DFT results

## bcc antimony, at 1 GPa
hybrid DFT (HSE06) results
computed band gap: 0.00 eV
measured: Sb (amorphous) at ambient pressure: band gap = 0.1 eV

## Ba2Mg4Au2ZnCd (space group P4mm)
HSEsol results
computed band gap: 0.00 eV